First-principles data

TaPt2SSe5 (P3m1), under biaxial strain of +0.8% in the (0001) plane by r²SCAN+D3(BJ) -> theoretical band gap 0.00 eV